K3W4O12 (Im-3m), -1% [001] uniaxial strain by PET-MAD-S 1.6 (machine-learned potential) => strain energy per atom 1.527 meV per atom, stress along the uniaxial loading direction (positive for tension) -3.984 GPa
AgGaOSe (Pmm2) by PBE+D3(BJ) => formation energy -0.35 eV/atom